Crystal & Case & Theory & Remark & Result \\
\hline
Al(CH3)3* ⟶ Al(CH3)2* + CH3* on Al/Rh-terminated RhAl(110) with an F areal density of 11.9 atoms per nm² & surface cell area 1.01 nm² & harmonic transition-state theory on optB88-vdW//rev-vdW-DF2 & the same calculation in rev-vdW-DF2 missed its lab check on clean surfaces' barriers; the surface itself rearranges; the layer rearranges into a lower form than its reference; an adsorbed state may be short-lived; it may split as it lands; the layer has a lower arrangement that the search missed; the saddle has no imaginary mode on a rigid slab; counts from the reactant's rearranged layer; may include a further rebuilding of the surface; may be too fast, as any rise to the separated fragments isn't counted & log10 of the forward rate constant in s⁻¹ (200 °C) 12.6; log10 of the forward rate constant in s⁻¹ (300 °C) 12.6; log10 of the forward rate constant in s⁻¹ (400 °C) 12.5 \\
reaction Ir(C2H4)2(Cp)* → Ir(C2H4)(Cp)* + C2H4* on Ir(211) & - & harmonic transition-state theory on rev-vdW-DF2 & this method missed its lab check on barriers; an adsorbate's ring lies on the surface, and has nearly left its metal; it probably has a faster way to split; only an estimate, as no saddle converged; further bonds break past the saddle & log10 of the forward rate constant in s⁻¹ (200 °C) 9.5; log10 of the forward rate constant in s⁻¹ (300 °C) 10.1; log10 of the forward rate constant in s⁻¹ (400 °C) 10.5; log10 of the backward rate constant in s⁻¹ (300 °C, per site at unit coverages) 6.3 \\